Computed values

r2SCAN+U predicts that trigonal NaMnCrF$_6$ (P321) (absolute temperature 600 K) has a median mean free path of heat carriers of 9.4 nm, a median speed of heat-carrying phonons of 2.3 km s⁻¹ and a median relaxation time of heat-carrying phonons of 3.7 ps.
r²SCAN predicts that B2 VRu (absolute temperature 300 K) has a median mean free path of heat carriers of 11 nm, a median speed of heat-carrying phonons of 2.4 km s⁻¹ and a median relaxation time of heat-carrying phonons of 4.8 ps.
r2SCAN+U gives monoclinic PbFeP$_2$O$_7$ (P2$_1$/c) (absolute temperature 300 K) a median mean free path of heat carriers of 13 nm, a median speed of heat-carrying phonons of 1.9 km s⁻¹ and a median relaxation time of heat-carrying phonons of 6.0 ps.
r2SCAN+rVV10 predicts that tetragonal MnAl$_2$Te$_4$ (I$\bar{4}$2m) (absolute temperature 300 K) has a median mean free path of heat carriers of 61 nm, a median speed of heat-carrying phonons of 1.7 km s⁻¹ and a median relaxation time of heat-carrying phonons of 32 ps.
r²SCAN predicts that Gd2GeO5 (Pnma) (at 300 K) has a median mean free path of heat carriers of 78 nm, a median speed of heat-carrying phonons of 2.9 km s⁻¹ and a median relaxation time of heat-carrying phonons of 24 ps.
r2SCAN+U predicts that Ga2CrMoO6 (C2/c) (at 600 K) has a median mean free path of heat carriers of 71 nm, a median speed of heat-carrying phonons of 3.4 km s⁻¹ and a median relaxation time of heat-carrying phonons of 17 ps.
r²SCAN predicts that triclinic LiLa$_2$VO$_6$ (P$\bar{1}$) (absolute temperature 300 K) has a median mean free path of heat carriers of 21 nm, a median speed of heat-carrying phonons of 2.7 km s⁻¹ and a median relaxation time of heat-carrying phonons of 6.9 ps.
r2SCAN+rVV10 gives orthorhombic CsBaPS$_4$ (Pnma) (absolute temperature 300 K) a median mean free path of heat carriers of 13 nm, a median speed of heat-carrying phonons of 1.6 km s⁻¹ and a median relaxation time of heat-carrying phonons of 8.3 ps.
r2SCAN+rVV10 predicts that tetragonal Ca$_2$Bi (I4/mmm) (absolute temperature 300 K) has a median mean free path of heat carriers of 36 nm, a median speed of heat-carrying phonons of 2.2 km s⁻¹ and a median relaxation time of heat-carrying phonons of 17 ps.
r2SCAN+rVV10 predicts that alpha-SnSe (Pnma) (absolute temperature 300 K) has a median mean free path of heat carriers of 14 nm, a median speed of heat-carrying phonons of 1.4 km s⁻¹ and a median relaxation time of heat-carrying phonons of 9.6 ps.
r2SCAN+U predicts that rhombohedral Mg$_2$CrV$_3$O$_8$ (R$\bar{3}$) (absolute temperature 300 K) has a median mean free path of heat carriers of 150 nm, a median speed of heat-carrying phonons of 4.1 km s⁻¹ and a median relaxation time of heat-carrying phonons of 26 ps.
r2SCAN+U predicts that spinel CdCr$_2$O$_4$ (absolute temperature 300 K) has a median mean free path of heat carriers of 79 nm, a median speed of heat-carrying phonons of 3.0 km s⁻¹ and a median relaxation time of heat-carrying phonons of 24 ps.